First-principles data

crystal & symmetry & functional & result \\
\hline
trigonal Al2Ga & P-3m1 & BLYP & DOS within ~0.2 eV of EF 0.405 states/eV per atom; mean magnitude of the group velocity on the Fermi surface 13.21 10⁵ m/s \\
orthorhombic Al6As6BP & Imm2 & PET-MAD-S 1.6 (machine-learned potential) & bulk modulus 75 GPa \\